Computed values

1. C dangling bond (backed by three Si, a C adatom over a second-layer C) with P in place of the C near the interface of SiO2 on the polar faces of 4H-SiC, 0.4 Å into the amorphous SiO<sub>2</sub> from interface 1, the Si face (0001) of 4H-SiC against SiO<sub>2</sub>: HISS (remark: one site in one model; not checked against measurements) passivation reaction energy (negative if exothermic) exchanging atoms with black P and graphite (Fermi level at mid-gap of 4H-SiC) -2.40 eV